DFT results

Calculations on cation-anion co-doped bulk AlN in the graphite-like hexagonal phase (sheets held planar, Hf replacing 8.33% of cations and C replacing 8.33% of anions) (cell and ions relaxed to zero stress, single Al₄₄Hf₄C₄N₄₄ SQS cell) with LDA (remark: not checked against measurements) yield an energy relative to the wurtzite-type (B4) structure of 150.9 meV per formula unit.
Calculations on wurtzite-type AlN with magnesium substituted on 16.7% and silicon on 16.7% of the cation sites ((0001)-oriented film at 0% biaxial strain, single Al₃₂Mg₈Si₈N₄₈ special quasirandom structure) with LDA (remark: the same calculation in r2SCAN+rVV10 missed its lab check) yield a kt2 (electromechanical coupling) of 7.9 %.